Simulation summary

## La₆RhCo₂ (space group P3̄1m, trigonal)
r²SCAN+rVV10+SOC results
density of states within about 0.4 eV of the Fermi level: 0.882 states/eV per atom

## YPt₂Cu (space group P4/mmm, tetragonal)
PBEsol results
density of states within about 0.4 eV of the Fermi level: 0.167 states/eV per atom